Ba2SrSb2 (Pnma) by r2SCAN meta-GGA -> net magnetization 0.00 Bohr magnetons per atom
NaSrP (P-62m) by HSE06 hybrid DFT -> calculated Eg^dir 2.00 eV